Computed values

At the PBE level, a two-dimensional structure of CrOBr shows a largest spin moment on one atom of 2.441 μB. According to MS2, Hf3TaC4 (space group P-43m, No. 215) (remark: doubtful: it includes the strain energy of another functional's geometry) has an energy of formation of -0.26 eV/atom.